At the MGGAC level, ordered BaIn₂.₅Al₁.₅ in P-4m2 ((001) plane strained biaxially by +1.5%, remaining dimensions unchanged) (remark: doubtful) shows a N(E) within ~0.2 eV of EF of 0.257 states/eV per atom.
At the OFR2 level, Ru₂B₃ (ruthenium boride) in P6₃/mmc ((11-20) biaxial strain, ε = -1%) shows a N(E) within ~0.2 eV of EF of 0.195 states/eV per atom, an elastic strain energy of 4.139 meV/atom and an average of the two in-plane principal stresses (tension taken as positive) of -6.891 GPa.